Computed values

crystal; system; theory; remark; result
AlH(CH3)F adsorbed on Al-terminated γ-TiAl(110); -; rev-vdW-DF2; -; "minimum Al(ads)-Al(surf) bond distance 2.68 Å; shortest interfacial Al–Ti bond, adsorbate Al to surface Ti 2.73 Å; shortest interfacial F–Al bond, adsorbate F to surface Al 1.86 Å; shortest interfacial H–Ti bond, adsorbate H to surface Ti 1.87 Å; d(Al–C) in the adsorbate 1.97 Å; d(C–H) in the adsorbate 1.10 Å"
AlCl3 adsorbed on Al/Ni-terminated NiAl(110) precovered with 12.8 Al per nm²; 0.94 nm² cell; rev-vdW-DF2; -; "minimum Al(ads)-Al(surf) bond distance 2.59 Å; shortest interfacial Cl–Al bond, adsorbate Cl to surface Al 2.39 Å; max. Al-Cl bond length (adsorbate) 2.29 Å"
Al(N(CH3)2)Cp adsorbed on Al/Sc-terminated Al3Sc(111); -; rev-vdW-DF2; -; "minimum Al(ads)-Al(surf) bond distance 2.66 Å; shortest interfacial Al–Sc bond, adsorbate Al to surface Sc 3.18 Å; shortest interfacial N–Al bond, adsorbate N to surface Al 2.09 Å; shortest interfacial C–Sc bond, adsorbate C to surface Sc 2.79 Å; d(Al–N) in the adsorbate 1.97 Å; d(C–N) in the adsorbate 1.48 Å"
Al(N(CH3)2)2I adsorbed on Al-terminated θ-CuAl2(001); -; rev-vdW-DF2; -; "minimum Al(ads)-Al(surf) bond distance 2.62 Å; shortest interfacial N–Al bond, adsorbate N to surface Al 2.02 Å; max. Al-N bond length (adsorbate) 1.97 Å; max. C-N bond length (adsorbate) 1.49 Å; d(Al–I) in the adsorbate 2.56 Å"
Al(N(CH₃)₂)F adspecies on (100)-oriented, aluminum-terminated RuAl; -; rev-vdW-DF2; -; "minimum Al(ads)-Al(surf) bond distance 2.70 Å; shortest interfacial Al–Ru bond, adsorbate Al to surface Ru 3.08 Å; shortest interfacial N–Al bond, adsorbate N to surface Al 2.02 Å; shortest interfacial F–Al bond, adsorbate F to surface Al 1.85 Å; d(Al–N) in the adsorbate 2.02 Å; d(C–N) in the adsorbate 1.48 Å"
AlCl surface species on an Al₃Ta(110) slab with aluminum termination; -; rev-vdW-DF2; some starts fell apart, so it may be short-lived; "minimum Al(ads)-Al(surf) bond distance 2.52 Å; shortest interfacial Al–Ta bond, adsorbate Al to surface Ta 2.63 Å; d(Al–Cl) in the adsorbate 2.14 Å"
AlHBr₂ surface species on an Al₃Ti(110) slab with aluminum termination; -; rev-vdW-DF2; -; "minimum Al(ads)-Al(surf) bond distance 2.63 Å; shortest interfacial Al–Ti bond, adsorbate Al to surface Ti 2.66 Å; shortest interfacial Br–Al bond, adsorbate Br to surface Al 2.72 Å; shortest interfacial H–Al bond, adsorbate H to surface Al 1.75 Å; d(Al–Br) in the adsorbate 2.44 Å; d(Al–H) in the adsorbate 1.80 Å"